Computed values

a free-standing (011) film of 12 cation layers cut from non-polar orthorhombic (Pbcn) HfO2 (indexed on a 4.9 × 5.7 × 5.2 Å cell, bare) was studied in r2SCAN+rVV10 (remark: not checked against measurements; the k-mesh can miss a band edge), where its mean ionization potential (IP) of the top and bottom surfaces equals 7.48 eV, its electron affinity averaged over both surfaces equals 2.70 eV and its theoretical band gap E_g (counting any surface states) equals 4.78 eV.
Within r2SCAN+rVV10, a free-standing (001) slab of polar orthorhombic (Pca21) Hf₀.₅Zr₀.₅O₂ with 12 cation layers (polar axis c, Hf and Zr in alternate planes, with 2 H2O taken up on each face and 1 × (H⁺ taken off on the positive face and H⁺ added on the negative face) per 26 Å² cell) (remark: the same calculation in HSE06 missed its lab check; sensitive to the arrangement of H; the k-mesh can miss a band edge) is found to have an ionization energy from the bulk VBM at the positive polar surface of 6.25 eV and an ionisation energy I from bulk E_v at the surface with negative bound charge of 5.23 eV.
a vacuum-separated ZrO₂ (110) slab containing 6 cation planes and constructed from the tetragonal structure (space group P42/nmc) (indexed on a 3.6 × 3.6 × 5.2 Å cell, in-plane lattice relaxed, with areas as cut, bare) was studied in one-shot HSE06 on r2SCAN+rVV10 orbitals and geometries (remark: not checked against measurements; the k-mesh can miss a band edge), where its mean ionization potential (IP) of the top and bottom surfaces equals 8.41 eV, its electron affinity averaged over both surfaces equals 3.41 eV and its theoretical band gap E_g (counting any surface states) equals 5.01 eV.